Formula  Symmetry  Case  Method  Remark  Result
MoP  P3m1  Au substituting for Mo, 1 in 18  GGA-PBEsol  -  density of electronic states g(E) within roughly 0.4 eV on either side of the Fermi level 0.377 states/eV per atom
hexagonal Ti2Mn3Si  P63/mmc  -  GGA-PBEsol  -  density of electronic states g(E) within roughly 0.4 eV on either side of the Fermi level 1.145 states/eV per atom; shear modulus (VRH average) 109.7 GPa; polycrystalline Young's modulus (Hill) 283.4 GPa; C11 383.1 GPa; C12 157.9 GPa; C13 141.7 GPa
monoclinic Ti5Mo5Ge3Si3  Cm  Zr replacing Ti (next to 2 Ge, 2 Mo, 3 Si and 4 Ti), on 1 of 10 sublattice sites  GGA-PBEsol  -  density of electronic states g(E) within roughly 0.4 eV on either side of the Fermi level 0.576 states/eV per atom
triclinic W4Ni3  P1  Nb replacing W (site 2 of 4), on 1 of 16 sublattice sites  r²SCAN  -  density of electronic states g(E) within roughly 0.4 eV on either side of the Fermi level 0.884 states/eV per atom
tetragonal TaRhAl2  P4/mmm  -  HSE12  -  density of electronic states g(E) within roughly 0.4 eV on either side of the Fermi level 0.213 states/eV per atom
rhombohedral La2PTe  R-3m  I replacing Te, on 1 of 7 sublattice sites  HSE  -  density of electronic states g(E) within roughly 0.4 eV on either side of the Fermi level 0.348 states/eV per atom
cubic Mn4GeS8  F-43m  -  GGA-PBEsol  -  density of electronic states g(E) within roughly 0.4 eV on either side of the Fermi level 0.366 states/eV per atom; spin polarization ratio near the Fermi energy 31.48 %; shear modulus (VRH average) 47.91 GPa; polycrystalline Young's modulus (Hill) 121.6 GPa; C11 140.9 GPa; C12 61.38 GPa
tetragonal Zr4PdAu  P4/mmm  -  N12  -  density of electronic states g(E) within roughly 0.4 eV on either side of the Fermi level 0.689 states/eV per atom
tetragonal ScMnPb  P4/nmm  -  optB88-vdW  -  density of electronic states g(E) within roughly 0.4 eV on either side of the Fermi level 0.919 states/eV per atom; spin polarization ratio near the Fermi energy -25.70 %; maximum site-projected spin moment 3.525 μB
In2GaTe2Se  I4mm  neutral Ga vacancy, 30-atom cell  r²SCAN+D3(BJ)  -  density of electronic states g(E) within roughly 0.4 eV on either side of the Fermi level 0.377 states/eV per atom
tetragonal ScPd5Sb  P4/mmm  -  r²SCAN  -  density of electronic states g(E) within roughly 0.4 eV on either side of the Fermi level 0.231 states/eV per atom
Mn2AuC  R-3m  -  HSE  -  density of electronic states g(E) within roughly 0.4 eV on either side of the Fermi level 0.269 states/eV per atom; spin polarization ratio near the Fermi energy 6.30 %; maximum site-projected spin moment 3.555 μB
Zr10Si7  P-31m  neutral C interstitial, 34-atom cell  HSE  -  density of electronic states g(E) within roughly 0.4 eV on either side of the Fermi level 0.475 states/eV per atom
trigonal Mg2Pd3Sb  P-3m1  -  LAK  -  density of electronic states g(E) within roughly 0.4 eV on either side of the Fermi level 0.339 states/eV per atom
hexagonal Zr6CuSb2  P-62m  In replacing Sb, In doping level: 16.7%  HSE  -  density of electronic states g(E) within roughly 0.4 eV on either side of the Fermi level 0.634 states/eV per atom
cubic CrIr7  Fm-3m  Pt replacing Ir (next to 12 Ir), on 1 of 28 sublattice sites  r²SCAN  -  density of electronic states g(E) within roughly 0.4 eV on either side of the Fermi level 0.789 states/eV per atom; spin polarization ratio near the Fermi energy 15.80 %; maximum site-projected spin moment 2.744 μB
hexagonal NbAu2  P6/mmm  -  TPSS  -  density of electronic states g(E) within roughly 0.4 eV on either side of the Fermi level 0.377 states/eV per atom
tetragonal CrCo8  I4/mmm  Rh replacing Co (next to 11 Co and 1 Cr), on 1 of 24 sublattice sites  r²SCAN  doubtful: the cells may be in different spin or electronic states, so their differences needn't come from the stated change  density of electronic states g(E) within roughly 0.4 eV on either side of the Fermi level 0.892 states/eV per atom; spin polarization ratio near the Fermi energy -49.63 %; total spin moment ms of the cell 37.53 μB; maximum site-projected spin moment 2.946 μB
Cu3AsSe4  I-42m  I substituting for Se, 1 in 16  r²SCAN  -  density of electronic states g(E) within roughly 0.4 eV on either side of the Fermi level 0.411 states/eV per atom
monoclinic SbTe5  P2/m  P replacing Sb, on 1 of 4 sublattice sites  MS-B86bl  doubtful: the cells may differ in a second way, such as a distortion that only some of them made, so their differences needn't come from the stated change  density of electronic states g(E) within roughly 0.4 eV on either side of the Fermi level 0.352 states/eV per atom
tetragonal La2Ni3P4  P-4m2  neutral vacancy on the La sublattice, 36-site supercell  DFT-LDA  -  density of electronic states g(E) within roughly 0.4 eV on either side of the Fermi level 0.481 states/eV per atom
Cu2HgSnSe2Te2  C2  In substituting for Sn, 16.7% In  HSE  -  density of electronic states g(E) within roughly 0.4 eV on either side of the Fermi level 0.229 states/eV per atom
Ag15HgAl8  C2/m  -  OFR2  -  density of electronic states g(E) within roughly 0.4 eV on either side of the Fermi level 0.257 states/eV per atom
LaPt3Al2  Cmcm  -  GGA-PBEsol  -  density of electronic states g(E) within roughly 0.4 eV on either side of the Fermi level 0.451 states/eV per atom